When WMoSiN (Pmm2) (+3% uniaxial strain along [010], other dimensions held) is calculated with r2SCAN meta-GGA, the calculated band gap is 0.00 eV.
We ran DFT (PBE) on ZrVAl (Amm2) and found that its volume is 17.4 Å³/atom.
When TiYAl2O6 (P-3m1) is calculated with DFT (PBE), the volume is 11.1 Å³/atom.
When EuOs12C6 (R-3m) is calculated with PBE+U, the largest spin moment on one atom is 6.670 μB.
When Cd2Au (I4/mcm) is calculated with PET-MAD-S 1.6 (machine-learned potential), the lowest optical phonon at the zone centre (negative if imaginary) is 48.75 cm⁻¹.
When a freestanding sheet of ZrSnTe4 (+1.6% biaxial strain in its plane) is calculated with DFT (PBE), the work function is 5.36 eV.
When MoNi2Cu (P-6m2) is calculated with PET-OMat-S (machine-learned potential), the lowest optical phonon at the zone centre (negative if imaginary) is 96.90 cm⁻¹.
We ran PBE+D3(BJ) on P2CO5 (Imm2) and found that its energy of formation is -0.85 eV/atom.